First-principles data

| Compound | Case | Method | Remark | Final translational energy E_f of scattered Cl [eV] | Energy ratio E1/E0 of the scattered Cl projectile [%] | θ_out of reflected Cl w.r.t. the surface normal [deg] | Total scattering angle of reflected Cl with respect to the incident beam direction [deg] |
|---|---|---|---|---|---|---|---|
| Br-Si(100)(2×1) with one Si-Br bond on each dimer atom | one impact of a neutral 5 eV Cl atom, normal incidence, aimed 0.1 Å from the highest Si atom, on a line passing 0.77 Å from an Br 2.1 Å above the top and 0.10 Å from an Si at the top, slab at 0 K | r2SCAN molecular dynamics | not checked against measurements; one trajectory, not a mean | 1.24 | 24.7 | 86 | 94 |